DFT results

* gaseous Ru(acac)2, name: bis(acetylacetonato)ruthenium: r²SCAN-D4//ωB97X-D3(BJ) (remark: not checked against measurements; an electronic state is unsure) adiabatic ionization potential 6.14 eV